Computed values

formula & space group & method & result & expt. \\
\hline
AlO$_4$P & I$\bar{4}$, tetragonal & r2SCAN+rVV10 & density 2.28 g/cc; formation energy ΔE$_{cp}$ relative to the most competing phases 21 meV per atom; cohesion energy 5.98 eV atom⁻¹ & AlO4P (P3121): density = 2.57 g/cm³ (printed as specific gravity) \\
Sr2VO4 & I4/mmm & r2SCAN+U & density 5.21 g/cc & - \\